Formula & Space group & Functional & Result & lab value \\
\hline
Zr$_{4}$CuAl$_{7}$ (10-11) surface & R-3m & r²SCAN & surface energy γ 1.89 J m-2 & - \\
ScNi3Cu2 & Cmmm & r²SCAN & magnetic moment per atom 0.00 μ_B/atom & - \\
MgPt$_{2}$Al & Fm-3m & r²SCAN & magnetic moment per atom 0.00 μ_B/atom & - \\
Ta2O5 & C2/m & HSE06 & formation energy per atom -2.93 eV atom⁻¹ & Ta2O5 (phase not stated): formation enthalpy = -486 kcal/mol (298 K) \\